In the lab, SnS (orthorhombic, Pnma) shows a band gap of 1.1 eV (approximate). Within PBE, TlI-type tin monosulfide is found to have a theoretical band gap of 0.37 eV.

Within r2SCAN, monazite-type lanthanum chromate(V) is found to have a theoretical band gap of 0.31 eV.